| formula | symmetry | system | theory | computed smallest valence-to-conduction band gap at the same k-point [eV] |
|---|---|---|---|---|
| SiSn | I213 | (001) surface, 3.6 Å film, hydrogen-capped | r2SCAN meta-GGA | 2.277 |
| Bi$_2$S$_3$Sb$_2$Te$_3$ | Pm | two-dimensional (2D) nanosheet, layer count 2 | HSEsol+SOC | 0.366 |
| LaBiO3 | R-3 | (0001) surface, 9.9 Å film | HSE03 | 1.801 |
| (11$\bar{2}$0)-oriented CaSi$_4$Sr surface | P$\bar{3}$m1 | 3.9 Å thin film | HSE06 hybrid DFT | 0.556 |